Calculated properties

| Formula | System | Theory | Remark | Result |
|---|---|---|---|---|
| the reaction CH3CCH* → CH3CC* + H* on Si-terminated C49-TiSi2(021) (axes a < c < b) | - | RPBE//rev-vdW-DF2 | not checked against measurements | reaction energy (each species adsorbed separately) 0.19 eV |
| elementary step CH3C(CH2)C(CH3)CH2O* + O* → CH3C(CH2)C(CH3)CHO* + OH* on Ru(10-15) | - | RPBE//rev-vdW-DF2 | not checked against measurements | reaction energy (each species adsorbed separately) -0.36 eV |
| the reaction CH3C(CH2)CH3* → CH3C(CH)CH3* + H* on Mo(110) | - | r2SCAN+rVV10//rev-vdW-DF2 | not checked against measurements | reaction energy (each species adsorbed separately) -0.45 eV |
| the reaction CH3CHNH* → CH3CNH* + H* on Rh(111) | - | RPBE//rev-vdW-DF2 | not checked against measurements | reaction energy (each species adsorbed separately) -0.31 eV |
| Si(100)-(2×1) surface with every surface dimer terminated by one F per atom | etch step (*Si)SiF3 + *Si-F → *Si + *Si + SiF4(g) (SiF4 leaving, with a neighbour's F; once the site has reacted with 2 F2), surface area of 1.18 nm² per cell | r2SCAN+rVV10 | not checked against measurements | reaction energy (to the adsorbed products, before desorption) 0.49 eV |
| amorphous SiO2 with 4.1 OH per nm² | reaction [C7H17NO2Si]H* + HfCl4 → [C7H17NO2Si]HfCl3* + HCl at a full inhibitor layer of (3-aminopropyl)triethoxysilane (bound by APTES + H* → SiC7H18NO2* + C2H6O; 1.4 per nm²), less one molecule per cell,, 1.45 nm² cell | r2SCAN+rVV10 | not checked against measurements; one patch of a glass that a learned potential made; the slab has a lower form | reaction energy (from the separated reactants to the adsorbed products) 0.56 eV; reaction energy (from the separated reactants to the separated products) 0.61 eV |
| non-crystalline Si3N4 with surface concentrations [NH2] = 4.3 nm⁻² and [NH] = 4.3 nm⁻² | etch step (*N)3SiF + HF(g) → (*N)2SiF2 + *NH (HF breaking the Si-N back bond), at the silicon atom that originally has one 1.61 Å Si-F bond and 1.74, 1.74 and 1.75 Å Si-N bonds, losing the 1.75 Å bond, 1.16 nm² per cell | RPBE//r2SCAN+rVV10 | not checked against measurements; its edge-sharing tetrahedra may be unusually reactive; one patch of a glass that a learned potential made; one site of one small amorphous model; the surface is metastable, as it has a lower form | reaction energy (from the separated reactants to the product) 0.92 eV |
| amorphous HfO2 with 6.7 OH per nm² | reaction [I]* + Hf(NMe2)4 → NMe2* + [I]Hf(NMe2)3 (Hf(NMe2)4 = tetrakis(dimethylamido)hafnium) at a full inhibitor layer of iodoethane (bound by EtI → C2H5* + I*; 1.7 per nm²), less one molecule per cell,, 1.19 nm² cell | rev-vdW-DF2//r2SCAN+rVV10 | not checked against measurements; in the adsorbed product the ligand only bridges to the surface; one patch of a glass that a learned potential made; other bonds change too | reaction energy (from the separated reactants to the adsorbed products) -1.55 eV |
| reaction Ir(Cp)* → Ir* + (Cp)* on Ir(211) | - | RPBE//rev-vdW-DF2 | this method puts whole depositions too far uphill | reaction energy (each species adsorbed separately) 0.07 eV |
| elementary step CH3C(CH3)N* + O* → CH3C(CH2)N* + OH* on W(110) | - | optB88-vdW//rev-vdW-DF2 | not checked against measurements | reaction energy (each species adsorbed separately) 0.69 eV |
| the reaction SiCl2I2* → SiClI2* + Cl* on Si-terminated tetragonal MoSi2(112) | - | RPBE//rev-vdW-DF2 | not checked against measurements; an adsorbate has partly split | reaction energy (each species adsorbed separately) -1.21 eV |